First-principles data

Crystal  Space group  Functional  Result
CdAgAcSb₂  P3m1  HSE06  computed Eg^dir 0.82 eV
HfTaMoFe6  I41md  r2SCAN  maximum magnetic moment on an individual atom 2.53 μ_B; Js 1.30 T; magnitude of the spin polarisation P at the Fermi energy 21 %; magnetic energy difference ΔE = E_other − EFM (lowest-energy other order) 81 meV per magnetic atom